Simulation summary

Q: What does PBEsol on HSE06 geometries give for Mg on C's site next to interstitial C in C (space group Fd-3m) (charge -1, spin 1/2, about Cs symmetry, nucleus: C with 4 C at 1.38 to 1.55 Å, 1.38 Å from the atom with the most spin)?
A: The isotropic ¹³C hyperfine coupling a is -18.1 MHz, the axial ¹³C hyperfine coupling b (A∥ = a + 2b) is -1.87 MHz and the net spin on the atom (in its Voronoi cell) is 0.011 electrons.

Q: What does r2SCAN on HSE06 geometries give for a complex of substitutional B on the C site and substitutional Sc on the Si site in 4H-SiC (space group P6₃mc) (4H polytype, charge -1, spin 1/2, on the hexagonal site of C and the quasi-cubic site of Si, about Cs symmetry, nucleus: C with 4 Si at 1.86 to 1.90 Å, 2.82 Å from the atom with the most spin, mean of 2 alike) (remark: in a test radical the isotropic part was over 25% off the all-electron value)?
A: The isotropic ¹³C hyperfine coupling a is 27.7 MHz and the axial ¹³C hyperfine coupling b (A∥ = a + 2b) is 4.45 MHz.

Task: estimate the PBEsol on HSE06 geometries result for a complex of substitutional C on the O site and substitutional La on the Al site in α-Al₂O₃ (charge +1, spin 1/2, about C1 symmetry, nucleus: C with 1 O at 1.45 Å, 3 Al at 1.94 to 2.26 Å and 1 La at 2.38 Å, part of the defect and with the most spin) (remark: this charge is never the stable one).
Answer: isotropic ¹³C hyperfine coupling a 42.5 MHz, axial ¹³C hyperfine coupling b (A∥ = a + 2b) 56.3 MHz and net spin on the atom (in its Voronoi cell) 0.542 electrons

Task: estimate the DD-PBE0 on HSE06 geometries result for a complex of substitutional C on the N site and substitutional C on the N site in Si₂N₂O (space group Cmc2₁) (charge 0, spin 1, about C1 symmetry, nucleus: C with 3 Si at 1.80 to 1.81 Å, part of the defect, 2.88 Å from the atom with the most spin).
Answer: isotropic ¹³C hyperfine coupling a 32.2 MHz, axial ¹³C hyperfine coupling b (A∥ = a + 2b) 33.8 MHz and net spin on the atom (in its Voronoi cell) 0.806 electrons